Computed values

Cd3HgZnTe5 [Cm], (010) surface, 6.8 Å film / DFT-PBE / ionization energy: 5.10 eV
rock-salt KCl [Fm-3m], (001) surface, 12.5 Å film / DFT-PBEsol / average nearest-neighbour interatomic distance: 3.100 Å / z_max − z_min of the slab's atomic positions: 9.378 Å
GaAlSc₃YN₆ [#5] / DFT-PBE / E_f: -1.30 eV/atom
ZnS, (101̄0) surface slab, ≈13 Å thick, S → Te substitution at the outermost S sites / HSE06@PBE / calculated min. direct gap: 1.543 eV
(0 1 0)-oriented WZrN₂O₂ surface [#7], 15.3-Å-thick slab / DFT-PBE / average nearest-neighbour interatomic distance: 1.937 Å / z_max − z_min of the slab's atomic positions: 15.07 Å / shortest nearest-neighbor distance: 1.773 Å
Mg3ZnO4 [R-3m], (11-20) surface, 7.5 Å film / DFT-PBEsol / ionization energy: 4.64 eV
SnHfSi₂O₈ [#8] / DFT-PBEsol / mh* (harmonic average over directions): 3.785 m_0
(112̄0)-oriented GaInNAs surface [#156], 3.7-Å-thick slab / RPBE+D3 (remark: doubtful: it includes the strain energy of another functional's geometry) / surface energy: 0.21 J m-2